Computed values

monoclinic PdTeO$_3$ (P2$_1$/m) by optB88-vdW -> net spin moment 0.0 μ_B/atom
rhombohedral InSCl (R3m) by HSE06+D3 -> net spin moment 0.0 μ_B/atom
orthorhombic HfSb (Cmcm) by r²SCAN (remark: the magnetic order is undecided) -> net spin moment 0.0 μ_B/atom
trigonal CaAu$_2$Te$_2$ (P-3m1) by r²SCAN+rVV10 -> net spin moment 0.0 μ_B/atom
trigonal Zr$_2$Sn$_2$C (P-3m1) by r²SCAN -> net spin moment 0.0 μ_B/atom
MnN (P4/mmm) by r²SCAN+U (remark: the magnetic order is undecided) -> net spin moment 0.2 μ_B/atom
Cu4Mg3TeO8 (C2/m) by HSE06 -> net spin moment 0.0 μ_B/atom
triclinic Sr$_2$Si$_3$O$_8$ (P-1) by HSE06 -> net spin moment 0.0 μ_B/atom
triclinic Zn$_7$Ge(SH)$_8$Cl$_8$ (P1) by r²SCAN -> net spin moment 0.0 μ_B/atom
monoclinic Cs$_3$Ga$_2$AlTe$_6$ (C2/c) by r²SCAN+rVV10 -> net spin moment 0.0 μ_B/atom
tetragonal ordered Hg$_{0.25}$Zn$_{0.75}$S (I-42m) by r²SCAN -> net spin moment 0.0 μ_B/atom
tetragonal LiCuO$_2$ (P-4m2) by r²SCAN+U -> net spin moment 0.0 μ_B/atom
hexagonal BaThAs$_2$ (P6$_3$/mmc) by r²SCAN -> net spin moment 0.0 μ_B/atom
hexagonal Sc$_{11}$Hg$_4$B$_{20}$ (P-6m2) by r²SCAN -> net spin moment 0.0 μ_B/atom
triclinic Rb$_8$Al$_8$O$_{15}$(O$_2$) (P1) by r²SCAN -> net spin moment 0.0 μ_B/atom
Pt15Hg2Pb4Bi8Te2 (R-3m) by r²SCAN+rVV10 -> net spin moment 0.0 μ_B/atom
rhombohedral Y$_2$Mg$_2$NiCuBi$_4$ (R3m) by HSE06+D3 -> net spin moment 0.0 μ_B/atom
rhombohedral Li$_4$MgSi$_2$ (R-3m) by r²SCAN+rVV10 -> net spin moment 0.0 μ_B/atom
tetragonal NaThIr$_3$Si$_3$ (P4/nmm) by r²SCAN+rVV10 -> net spin moment 0.0 μ_B/atom
trigonal NiPd$_2$Si$_6$ (P-3m1) by r²SCAN -> net spin moment 0.0 μ_B/atom
low-temperature phase MnBi (P63/mmc) by r²SCAN -> net spin moment 2.0 μ_B/atom [expt.: saturation moment per atom 1.98 μB (0 K)]
CsSc9Te12 (P-31m) by r²SCAN+rVV10 (remark: the magnetic order is undecided) -> net spin moment 0.0 μ_B/atom
trigonal Ba$_2$Zr$_6$N$_9$ (P-31m) by r²SCAN -> net spin moment 0.0 μ_B/atom
orthorhombic TaNi$_5$ (Cmmm) by r²SCAN -> net spin moment 0.0 μ_B/atom